Calculated properties

Formula  Space group  Case  Theory  Remark  Result
BaLaNb₂O₆  P4/mmm  -  r2SCAN meta-GGA  -  density ρ 6.831 g/cm^3; average nearest-neighbor distance ⟨d_NN⟩ 2.194 angstrom; lattice parameter a 4.085 angstrom; c-axis lattice parameter 8.130 angstrom; average distance from the Nb site to its 6 nearest neighbors 2.040 angstrom
FeIr₅  Cmmm  uniaxial [100] strain of +2.4%, laterally clamped  DFT (PBEsol)  -  DOS within ~0.4 eV of E_F 1.089 states/eV per atom; highest Γ-point phonon frequency of the simulation cell 212.8 cm⁻¹; largest on-site spin moment 2.349 μB; E_strained − E_unstrained 12.12 meV atom⁻¹; uniaxial stress (tension positive) 11.53 GPa
In2Ga2AlP5  R3m  -  AM05  -  calculated minimum direct band gap 0.896 eV
Hf₃SiO₈  Immm  -  LAK  doubtful: it includes the strain energy of another functional's geometry  mixing energy relative to SiO₂ and HfO₂ in the P42/mnm structure 118.5 meV atom⁻¹
MgTiF₆  Fm-3m  -  DFT-LDA  -  Voigt–Reuss–Hill shear modulus 38.05 GPa; isotropic Young's modulus in the Voigt–Reuss–Hill (VRH) scheme 101.1 GPa; C11 252.5 GPa; C12 21.08 GPa; C44 13.92 GPa
Rh₂PdSi₂  P4/mbm  -  DFT (PBEsol)  -  C33 405.6 GPa; C44 73.11 GPa; Hill-averaged Poisson ratio 0.350; longitudinal wave velocity of the polycrystalline aggregate 6.058 km s⁻¹; aggregate shear-wave velocity V_S 2.909 km s⁻¹; elastic-constant Debye temperature T_D 411.8 K
FeBiO₄  Cmmm  -  SevenNet-l3i5 (machine-learned potential)  -  average volume per atom 12.7 Å³/atom
Ti₂WNi  P4/mmm  -  WC  -  DOS within ~0.2 eV of E_F 0.913 states/eV per atom; average Fermi velocity 3.304 10⁵ m/s
Ta₂W₂Ag  I4/mmm  -  LAK  doubtful: it relaxed to a cell whose proportions differ from the given one's by over 8%  average volume per atom 17.8 Å³/atom
SrRuTeO₆  P312  -1.6% axial strain in the [0001] direction  HSEsol  -  largest on-site spin moment 1.561 μB
La2AuZnSi2  P-6m2  -  r2SCAN meta-GGA  -  C33 113.3 GPa; C44 48.78 GPa; Hill-averaged Poisson ratio 0.270; longitudinal wave velocity of the polycrystalline aggregate 4.584 km s⁻¹; aggregate shear-wave velocity V_S 2.573 km s⁻¹; elastic-constant Debye temperature T_D 299.1 K
ZnAlPO  Pca2₁  -  DFT (PBEsol)  -  aggregate shear-wave velocity V_S 3.223 km s⁻¹; elastic-constant Debye temperature T_D 432.3 K